According to DFT-r2SCAN, Y6PdSe3S2 (C2/m, monoclinic) has a band centre from the Fermi level (filled shells, S 3p) of -5.49 eV.
According to r²SCAN+rVV10, LiAt (P63mc, hexagonal) has a hole mass (in the ab plane) of 2.0 m_e and a hole mass (along c) of 1.5 m_e.
According to DFT-r2SCAN, Pd4Cu2B (C2/m, monoclinic) has a nearest neighbours (Pd–B) of 2.05 Å and a nearest neighbours (Pd–Cu) of 2.61 Å.
According to DFT-r2SCAN, Rb2Al2As2O7 (P-3m1) has a distance to the next valence band of 0.00 eV.